- Lu₂ScAlO₆ (P2₁/c, no. 14), (112̄) facet, against: InP: band alignment (HSE06, as a correction to r2SCAN) conduction-band discontinuity ΔEC with respect to InP (HSE06 hybrid functional) 2.97 eV, HSE06 hole injection barrier from InP 2.21 eV, limiting band-offset barrier for carriers from InP at the most stable face (HSE06) 2.21 eV
- CaTa₂O₆ (Pbcn, no. 60), (010) facet, against: InP: band alignment (HSE06, as a correction to r2SCAN) (remark: about 0.6 eV more on a face of like energy) conduction-band discontinuity ΔEC with respect to InP (HSE06 hybrid functional) 1.44 eV, limiting band-offset barrier for carriers from InP at the most stable face (HSE06) 1.44 eV
- PbBi6O4(PO4)4 (P-1), (001) surface, against: InP: band alignment (HSE06, as a correction to r2SCAN) (remark: about 0.9 eV more on a face of like energy) conduction-band discontinuity ΔEC with respect to InP (HSE06 hybrid functional) 1.68 eV
- La₂BiTaO₇ (Cmcm, no. 63), (011) facet, atoms: as cut, against: InP: band alignment (HSE06, as a correction to r2SCAN+rVV10) conduction-band discontinuity ΔEC with respect to InP (HSE06 hybrid functional) 0.62 eV, HSE06 hole injection barrier from InP 1.49 eV, lowest carrier injection barrier from InP calculated with the HSE06 hybrid functional 0.62 eV
- YAgO2 (R-3m), (01-12) surface, against: InP: band alignment (HSE06, as a correction to r2SCAN) conduction-band discontinuity ΔEC with respect to InP (HSE06 hybrid functional) 2.07 eV, HSE06 hole injection barrier from InP 0.40 eV, lowest carrier injection barrier from InP calculated with the HSE06 hybrid functional 0.40 eV
- orthorhombic perovskite NdInO₃, (100) facet, against: InP: band alignment (HSE06, as a correction to r2SCAN) (remark: about 0.5 eV more on a face of like energy; 4f levels left out) conduction-band discontinuity ΔEC with respect to InP (HSE06 hybrid functional) 1.67 eV